Simulation summary

With r2SCAN, we obtain for AgBaSeF [No. 129] a density of 6.34 g/cm³, an energy above competing phases of -55 meV/atom and a cohesive energy of 4.36 eV/atom.

With r2SCAN, we obtain for GdCd$_3$ [No. 194] a density of 8.68 g/cm³, an energy above competing phases of -10 meV/atom, a cohesive energy of 2.11 eV/atom and a states at Fermi level of 0.45 per eV per atom.

Calculations on ThAuGa [P63mc] with r2SCAN yield a density of 12.11 g/cm³, an energy above competing phases of -18 meV/atom, a cohesive energy of 4.84 eV/atom and a states at Fermi level of 0.11 per eV per atom.

With PBEsol, we obtain for Rb$_3$(OH)$_3$·2H$_2$O [No. 6] a density of 3.12 g/cm³.

Calculations on Dy$_4$Ir$_7$Sn$_6$ [No. 229] with r2SCAN yield a density of 13.58 g/cm³, an energy above competing phases of -36 meV/atom and a states at Fermi level of 0.32 per eV per atom.

Calculations on RaBa$_3$Ta$_2$O$_9$ [No. 143] with r2SCAN yield a density of 7.53 g/cm³ and a cohesive energy of 6.46 eV/atom.

Calculations on InCrF3 [P4/mmm] with r2SCAN+U yield a density of 4.89 g/cm³ and an energy above competing phases of 155 meV/atom.

Calculations on Li$_4$ScRhSn$_2$ [No. 160] with r2SCAN yield a density of 5.01 g/cm³, a cohesive energy of 3.35 eV/atom and a states at Fermi level of 0.47 per eV per atom.

With PBE, we obtain for Sr4H2O3 [P-3m1] (no spin) a density of 4.20 g/cm³ and a cohesive energy of 4.18 eV/atom.

Calculations on Rb$_3$Ba$_2$BiI$_4$ [No. 10] with r2SCAN yield a density of 4.16 g/cm³, an energy above competing phases of 23 meV/atom and a cohesive energy of 3.01 eV/atom.

Calculations on TiW$_3$O$_8$ [No. 1] with r2SCAN yield a density of 9.19 g/cm³, an energy above competing phases of 60 meV/atom, a cohesive energy of 6.62 eV/atom and a states at Fermi level of 0.36 per eV per atom.

With r2SCAN+rVV10, we obtain for RbTlSe$_2$ [No. 140] a density of 6.10 g/cm³, an energy above competing phases of -49 meV/atom and a cohesive energy of 2.96 eV/atom.

With r2SCAN, we obtain for Co3Zn5Ga4 [P4/mmm] a density of 8.15 g/cm³, an energy above competing phases of 110 meV/atom, a cohesive energy of 2.77 eV/atom and a states at Fermi level of 0.38 per eV per atom.

With r2SCAN, we obtain for double perovskite Ba$_2$ZnMoO$_6$ a density of 6.62 g/cm³, an energy above competing phases of -6 meV/atom and a cohesive energy of 5.41 eV/atom.

With r2SCAN, we obtain for Co$_5$Be$_4$P [No. 166] a density of 6.89 g/cm³, an energy above competing phases of 10 meV/atom, a cohesive energy of 4.57 eV/atom and a states at Fermi level of 0.27 per eV per atom.

Calculations on Zr$_3$N$_2$Se$_2$Br$_2$ [No. 166] with r2SCAN+rVV10 yield a density of 5.45 g/cm³, an energy above competing phases of 11 meV/atom and a cohesive energy of 5.80 eV/atom.

With r2SCAN, we obtain for LiClO$_4$·H$_2$O [No. 15] a density of 2.28 g/cm³, an energy above competing phases of 34 meV/atom and a cohesive energy of 3.21 eV/atom.

With r2SCAN+rVV10, we obtain for TlMoTe [No. 194] a density of 8.85 g/cm³, an energy above competing phases of 100 meV/atom, a cohesive energy of 3.81 eV/atom and a states at Fermi level of 0.42 per eV per atom.

With r2SCAN, we obtain for La(CN$_2$)Cl [No. 62] a density of 4.43 g/cm³, an energy above competing phases of -47 meV/atom and a cohesive energy of 5.95 eV/atom.

Calculations on Tl$_3$CdF$_5$ [No. 12] with r2SCAN+rVV10 yield a density of 7.89 g/cm³, an energy above competing phases of 50 meV/atom and a cohesive energy of 3.48 eV/atom.

Calculations on Rb$_2$K$_4$O$_3$ [No. 12] with r2SCAN yield a density of 3.02 g/cm³, an energy above competing phases of 6 meV/atom and a cohesive energy of 2.62 eV/atom.

Calculations on CsCrFeP$_2$ [No. 119] with PBEsol yield a density of 4.89 g/cm³ and a states at Fermi level of 0.66 per eV per atom.

With rev-vdW-DF2, we obtain for LiPO$_2$F$_2$ (lithium difluorophosphate) [No. 113] a density of 2.24 g/cm³.

Calculations on Gd$_2$SeBr$_2$ [No. 166] with r2SCAN+rVV10 yield a density of 6.52 g/cm³, an energy above competing phases of 11 meV/atom, a cohesive energy of 4.84 eV/atom and a states at Fermi level of 0.28 per eV per atom.